Q: What does PBEsol give for the (010) surface of LuYO4 (Cm) (7.3 Å film)?
A: The ionization potential is 4.24 eV.

Task: estimate the r²SCAN result for the (11-20) Ta6Nb surface (R-3) (12.3 Å thick film).
Answer: electron work function 4.20 eV

Q: What does r2SCAN+rVV10 give for the neutral Vac_Pt defect (site 1 of 3) in V2Pt3Se5Te5 (P1) (30 atoms/cell)?
A: The density of states within about 0.4 eV of the Fermi energy is 0.344 states/eV per atom, the spin polarisation near the Fermi level is 30.86 %, the total spin magnetic moment of the cell is 3.245 μB and the largest on-site spin moment is 1.353 μB.

Task: estimate the r2SCAN+rVV10 result for Cd substituting for Mg in Mg2LaPd (Cmcm) (1 in 12).
Answer: density of states within about 0.4 eV of the Fermi energy 0.528 states/eV per atom

Q: What does r²SCAN give for the Co_Fe defect in FeCu4S4 (I-42m) (1-in-4 replacement)?
A: The lattice parameter a is 5.322 Å, the c-axis length is 10.54 Å, the average nearest-neighbor distance at the 4-coordinate dopant site is 2.281 Å and the ΔV/V (per-atom volumes) is -0.265 %.

Task: estimate the HSE06 result for a neutral K-on-Rb antisite (next to 4 Bi, 3 Na and 4 Rb) in Rb3KNa2Bi2 (P3m1) (32-atom cell, from the pure elements) (remark: doubtful: it includes the strain energy of another functional's geometry).
Answer: formation energy E_f -0.05 eV

Task: estimate the PBEsol result for Pb5S3Se2 (C2/m).
Answer: θ_D^el 219.8 K

Q: What does HSE06 give for the (010) Pd3Cu2In surface (Cmmm) (18.5 Å thick film)?
A: The electron work function is 4.39 eV.